Simulation summary

Compound; Space group; System; Theory; Result; expt.
ordered Mg0.125Zn0.875O; Pm, No. 6; -; PBE+D4; "calculated largest spacing between adjacent energy levels near the Fermi level 0.966 eV; calculated ε(lowest unoccupied) − ε(highest occupied) 0.966 eV"; -
NaCl; -; (110) surface plane, d_slab = 15.8 Å; HSE06@PBE; calculated Eg (direct) 5.686 eV; bulk NaCl (Fm-3m): band gap 8.97 eV
Ge4S2TeSe; Pc, No. 7; -; rev-vdW-DF2; "energy of mixing ΔE_mix (reference states: Ge2SSe and Ge2STe, both in space group Pmn21) 7.385 meV per atom; directionally averaged hole effective mass (harmonic mean) 0.251 m₀"; -
BeO; P42/mnm; (001) surface, 12.1 Å film; PBEsol; surface energy 1.9 J/m^2; -